Computed values

Formula & Space group & Method & Remark & Result \\
\hline
PrRbSe$_4$ & P4/nbm & r2SCAN+rVV10 & - & volume 29.3 Å³ per atom \\
MnOSe & Pnma & r2SCAN+rVV10 & - & elastic constant (C44) 8.4 GPa; elastic constant (C55) 12.1 GPa; elastic constant (C66) 69.3 GPa \\
CrSbTe4 & C2/m & r2SCAN+rVV10 & - & mean Bader basin volume (Cr) 12.4 Å³; mean Bader basin volume (Sb) 24.2 Å³; mean Bader basin volume (Te) 34.1 Å³ \\
C$_6$NbTa$_2$U$_3$ & C2/m & r²SCAN & - & electrons per atom (filled shells, U 6d) 2.6; electrons per atom (filled shells, U 5f) 2.8; band centre from the Fermi level (filled shells, U 5f) -1.21 eV; electrons per atom (filled shells, Ta 5d) 3.5; electrons per atom (filled shells, Nb 4d) 3.7; electrons per atom (filled shells, C 2p) 3.1 \\
GePd$_8$Te$_2$ & C2/m & r²SCAN & - & resistivity times mean free path along worst axis 31.6 ×10⁻¹⁶ Ω m² \\
AsBrCaSr & R3m & r2SCAN+rVV10 & - & mean electron effective mass 0.45 electron masses \\
MoTaTi$_4$ & C2/m & r²SCAN & metallic, and in good metals electrons carry most of the heat & bulk over shear modulus 2.64; longitudinal sound speed 5.26 km/s; transverse sound speed 2.64 km/s; mean sound speed 2.96 km/s; Debye temperature 343 K; minimum lattice thermal conductivity 0.89 W/(m K) \\
Ag$_2$MgZr & Fm-3m & r²SCAN & - & theoretical band gap 0.00 eV \\
C$_{10}$H$_8$N$_6$ & P2$_1$ & r2SCAN+rVV10 & - & elastic constant (C44) 24.5 GPa; elastic constant (C55) 1.7 GPa; elastic constant (C66) 5.6 GPa; elastic constant (C15) 0.0 GPa; elastic constant (C25) 1.1 GPa; elastic constant (C35) 0.1 GPa \\
LiO$_5$PTe & P-1 & r²SCAN & - & energy above hull 0.0 meV/atom; cohesive energy 4.64 eV/atom; density 4.06 g/cm³; formation energy with spin-orbit coupling -1.948 eV/atom \\
YbSe4Br6 & P-1 & r2SCAN+rVV10 & - & states at the Fermi level 0.49 per eV per atom \\
CuFrMgSe$_2$ & Cmme & r2SCAN+rVV10 shifted to the HSE06 gap & - & refractive index at 589 nm (along a) 2.22; refractive index at 589 nm (along b) 2.20; refractive index at 589 nm (along c) 2.25 \\
AlAsO$_3$ & R-3 & r2SCAN+rVV10 & - & quadrupole coupling size (As) 210 MHz; highest NQR line (As) 105 MHz; field gradient Vzz (O) 10.9 ×10²¹ V/m²; field gradient's asymmetry (O) 0.54; quadrupole coupling size (O) 6.75 MHz; highest NQR line (O) 1.93 MHz \\
Sb$_2$Se$_5$Sr$_2$ & Ima2 & r2SCAN+rVV10 & - & mean electron effective mass 0.17 electron masses \\
cubic Cl$_3$CsHg & Pm-3m & r2SCAN+rVV10 & - & states at Fermi level with spin-orbit coupling 0.04 per eV per atom \\
η-carbide-type Ni$_2$OTi$_4$ & - & r²SCAN & - & site moments (Ni) 0.41 μB \\